First-principles data

LAK predicts that K2La2BiSb in Imm2 (1 + 1 superlattice) has a DOS near E_F (about ±0.4 eV) of 0.494 states/eV per atom.
RPBE gives Mg3In3Si2 in Pm, No. 6 an E_form of 0.09 eV atom⁻¹.
r²SCAN gives Pb3CdTe2Se2 in P21/m (2 + 2 superlattice) an average electron effective mass of 0.17 m₀.
MACE-MPA-0 (machine-learned potential) predicts that YbTlSSe in R3m (remark: doubtful: it relaxed to a cell whose proportions differ from the given one's by over 8%) has an E_form of -1.09 eV atom⁻¹.
optB88-vdW gives a 2D form of SnBiSbTe4 (parallel-stacked bilayer, Te on top of Bi) (remark: doubtful) an ionization potential of 5.23 eV.
HSE03 gives a sheet of InTe an electron affinity (EA) of 3.65 eV.
PBE predicts that Ag2Ga2SeSTe2 in P3m1 (1 + 1 superlattice) (remark: doubtful: it includes the strain energy of another functional's geometry) has an E_form of -0.11 eV atom⁻¹.
PW91 predicts that cubic SrZrO3 in Pm-3m has an average electron effective mass of 0.50 m₀.
PET-MAD-S 1.6+D3(BJ) (machine-learned potential) gives a 2D form of ZrS2 (bilayer, parallel stacking, S over S) an interlayer binding energy of the bilayer of 0.234 J/m2.
PBE gives HfZrO4 in Pmma, No. 51 ((2+2) SL) a cell volume per atom of 14.4 Å³/atom.
r²SCAN gives NiAuZn2 in P4/mmm, No. 123 a calculated bandgap of 0.00 eV.
PBE predicts that MnNiSTe in P3m1, No. 156 (remark: doubtful) has a mass density of 6.427 g/cm³, an avg. NN distance r_NN of 2.536 Å, a lattice parameter along the a axis of 3.718 Å, a unit-cell parameter c of 5.898 Å and a mean S–neighbor distance (6 nearest neighbors) of 2.511 Å.